Simulation summary

compound  symmetry  system  theory  result
Y$_7$Sc$_4$AlN$_{12}$ (yttrium scandium aluminum nitride)  Pm  -  r²SCANh  density 5.24 g/cm³; decomposition energy (negative if stable) 139 meV atom⁻¹
ScWC$_2$ (scandium tungsten carbide)  I4$_1$/amd  -  r²SCAN  formation energy per atom -0.44 eV/atom
Ni$_7$Si (nickel silicide)  Fm$\bar{3}$m  -  r²SCAN  average vacancy-set energy 1.46 eV
LiSnN (lithium tin nitride)  P6$_3$mc  -  HSE  calculated min. direct gap 2.37 eV
CaBe2N2  P4/mbm  -  r²SCAN  bulk modulus B$_0$ 120 GPa
Li3In17N18  Pm  -  r²SCAN  decomposition energy (negative if stable) 20 meV atom⁻¹
Zr$_4$C$_3$ (zirconium carbide)  C2/m  -  r²SCAN  average volume per atom 14.9 Å3/atom
Zn$_8$In$_3$Ga$_5$O$_{20}$ (zinc indium gallium oxide)  R3m  -  r²SCAN  magnetic moment per atom 0.00 μB per atom
Sc4Ag2GaAl  P4/mmm  (100) surface  r²SCAN  surface energy 1.33 J m-2
CsNiGe4As6Te18  P-3m1  -  r²SCAN+rVV10  surface area fraction of the dominant form on the equilibrium crystal shape 43 %; Wulff shape flatness 3.05; degree of elongation of the equilibrium particle shape 1
Y$_2$Ge$_2$O$_7$  P4$_1$2$_1$2  (001) slab  r²SCAN  ionization potential (IP) 5.95 eV
BiMg$_2$Sb$_3$I$_4$  R3m  -  HSE06+D3  magnetic moment per atom 0.00 μB per atom
Fe$_5$Ge$_2$B  I4/mcm  -  r²SCAN  density 7.96 g/cm³; decomposition energy (negative if stable) 115 meV atom⁻¹; crystal binding energy relative to isolated atoms 4.67 eV/atom; N(E$_F$) 0.65 per eV per atom
HgZnGa3As3Se2  Pca21  -  r²SCAN+rVV10  formation energy per atom -0.47 eV/atom
SnGe$_2$Si$_2$  I$\bar{4}$  -  r²SCAN+rVV10  magnetic moment per atom 0.00 μB per atom
intermetallic VNi  I4$_1$/amd  -  r²SCAN  average volume per atom 12.0 Å3/atom
Mn$_8$Co$_{13}$Sb$_8$ (manganese cobalt antimonide)  F$\bar{4}$3m  (311) slab  r²SCAN  surface energy 1.62 J m-2
Tl$_3$InSn$_3$O$_{12}$ (thallium indium tin oxide)  P$\bar{1}$  -  HSEsol  average volume per atom 12.4 Å3/atom
intermetallic Nb$_2$CoOsSn$_2$  I$\bar{4}$2d  (100) slab, no spin  GGA-PBEsol  surface energy 2.03 J m-2
BaRuIrB2  C2/c  -  r²SCAN  bulk modulus B$_0$ 151 GPa
NaSr$_3$CrRu$_2$ReO$_{16}$  P$\bar{4}$m2  -  r²SCAN  rigidity modulus 18 GPa; Young's modulus 48 GPa
ZrRuIrGa  Pmmm  -  HSEsol  magnetic moment per atom 0.00 μB per atom
Er2V2O7  Fd-3m  -  HSE  density 7.49 g/cm³; decomposition energy (negative if stable) 44 meV atom⁻¹
YAgSe$_2$ (yttrium silver selenide)  P$\bar{4}$2$_1$m  -  r²SCAN  magnetic moment per atom 0.00 μB per atom